| Formula | Symmetry | Functional | Net magnetic moment [μB/atom] |
|---|---|---|---|
| SrCaMn2O6 | I-42m | r2SCAN+U | 0.0 |
| B₂TeSe₂ | Cmcm, No. 63 | r2SCAN+rVV10 | 0.0 |